Calculated properties

Calculations on a free-standing 2D crystal of IrPS₃Se (C2/m) (2 layers) with HISS+SOC yield a theoretical smallest valence-to-conduction band gap at the same k-point of 3.183 eV.